ZrCoGe2Si2 (space group R3m) | DFT-PBEsol (remark: without LO-TO splitting) | top zone-centre optical mode 427 1/cm
KMg4Sb3 (space group P4/mmm), at 2 GPa | MACE-MPA-0 (machine-learned potential) (remark: without LO-TO splitting) | top zone-centre optical mode 259 1/cm
AgHg2GaSe4 (space group I-42m) | DFT-r2SCAN (remark: without LO-TO splitting) | top zone-centre optical mode 232 1/cm
BeHgGeS4 (space group I-4) | SevenNet-0 (machine-learned potential) (remark: without LO-TO splitting) | top zone-centre optical mode 504 1/cm
YZrPt (space group P4/nmm) | PET-OMat-S (machine-learned potential) (remark: without LO-TO splitting) | top zone-centre optical mode 220 1/cm
Ta3MoGe2C2 (space group P3m1) | MACE-MPA-0 (machine-learned potential) (remark: without LO-TO splitting) | top zone-centre optical mode 546 1/cm
MgCdZn2O4 (space group Cmmm) | N12 (remark: without LO-TO splitting) | top zone-centre optical mode 549 1/cm
Ti3Mo (space group Cmmm) | EAM (force field) (remark: without LO-TO splitting) | top zone-centre optical mode 301 1/cm